LiTe2Y (R-3m, No. 166); PET-OMAD-S (machine-learned potential); atomic volume: 27.5 Å³/atom
AlCu2Pt (Fm-3m, No. 225); PW91; lowest ω_opt(Γ) (< 0 if imaginary): 149.5 cm^-1